Computed values

| formula | case | functional | remark | result |
|---|---|---|---|---|
| an adlayer of CH3 on Si/Ti-terminated Ti5Si3(0001) | 1.44 nm² cell | r²SCAN+rVV10//rev-vdW-DF2 | not checked against measurements; run without spin, with rev-vdW-DF2's change with spin added; the program warned about an electronic state | average adsorption energy per adsorbate at a coverage of 0.7 nm⁻² (negative if bound) -3.15 eV; average adsorption energy per adsorbate at a coverage of 5.6 nm⁻² (negative if bound) -2.15 eV; average adsorption energy per adsorbate at a coverage of 6.9 nm⁻² (negative if bound) -2.02 eV; average adsorption energy per adsorbate at a coverage of 8.3 nm⁻² (negative if bound) -1.89 eV |
| gaseous AlBrI2 | - | PBE0-D3(BJ) | - | molecular dipole moment 0.34 D; highest occupied molecular orbital energy -7.90 eV; calculated E_LUMO − E_HOMO 6.03 eV; zero-point energy 8.3 kJ/mol; standard molar entropy S°_m(298 K) 368 J/(mol K) |
| baddeleyite (ZrO2) | complex formed by a Ge dopant on a Zr site and a F dopant on an O site, charge +1, on the O site with 3 Zr at 2.05 to 2.16 Å, atom: Zr with 6 O at 2.04 to 2.25 Å and 1 F at 2.20 Å, 2.2 Å from the defect | r²SCAN ΔSCF | such values missed their lab check, which had only other elements | Zr 3d core-level binding energy shift from the defect-free crystal 0.42 eV; Zr 3d initial-state CLS vs. defect-free bulk 0.39 eV; final-state term of the Zr 3d CLS (referenced to the defect-free bulk) 0.03 eV |
| the reaction Ir(Cp)* → Ir(cyclo[CCHCHCHCH])* + H* on Al/Ir-terminated IrAl(110) | - | rev-vdW-DF2 | - | d(C–H) at the transition state for the bond being cleaved 1.41 angstrom; imaginary frequency of the transition state (magnitude, rigid slab) 734 1/cm; net charge on the adsorbate at the saddle point (Bader partitioning) -0.60 e; ZPE correction to Ea,fwd -0.15 eV |